Simulation summary

Li1 S3 Ta1 in R3c, rhombohedral | r²SCAN | enthalpy of formation -1.2 eV atom⁻¹
Pb2Hg4S3Te3 in P3m1 | GGA-PBE (remark: doubtful: it includes the strain energy of another functional's geometry) | enthalpy of formation -0.2 eV atom⁻¹
In2 N7 Sc5 in C2/m, monoclinic, ordering with C2/m symmetry, 48% of pairs unlike | PET-OMat-S (machine-learned potential) | enthalpy of formation -1.3 eV atom⁻¹
Bi1 Nb1 Se4 in P-6m2, hexagonal | LDA | enthalpy of formation -0.4 eV atom⁻¹
Mo2 Nb1 W1 in Imm2, orthorhombic | GGA-PBEsol | enthalpy of formation -0.1 eV atom⁻¹
Al1 In4 P1 Sb4 in P4mm, tetragonal | LDA | enthalpy of formation 0.1 eV atom⁻¹
C8 Na1 in Fddd, orthorhombic | GGA-PBE | enthalpy of formation -0.1 eV atom⁻¹
B1 Ca1 Ni6 Zr1 in P4mm, tetragonal | GGA-PBEsol | enthalpy of formation -0.3 eV atom⁻¹
Au1 Cu1 In1 in Imma, orthorhombic | GGA-PBE | enthalpy of formation -0.1 eV atom⁻¹
N3 Nb1 Ti1 V1 in C2/m, monoclinic | revTPSS (remark: doubtful: it includes the strain energy of another functional's geometry) | enthalpy of formation -1.2 eV atom⁻¹
half-Heusler TaFeSb | MS2 | enthalpy of formation -0.3 eV atom⁻¹
Bi1 Li1 O6 Zr2 in P4/mmm, tetragonal | MACE-MPA-0 (machine-learned potential) | enthalpy of formation -2.5 eV atom⁻¹
Au1 Li1 Te1 in Cmcm, orthorhombic | PET-OMat-S (machine-learned potential) (remark: doubtful) | enthalpy of formation -0.5 eV atom⁻¹
Ga3 Gd1 Ir2 in Cmcm, orthorhombic | PBE+U | enthalpy of formation -0.6 eV atom⁻¹
VFeNiSi in I-4m2 | PET-OMat-S (machine-learned potential) | enthalpy of formation -0.4 eV atom⁻¹
As2 Mo1 V1 in P-6m2, hexagonal | LDA (remark: doubtful: it includes the strain energy of another functional's geometry) | enthalpy of formation -0.1 eV atom⁻¹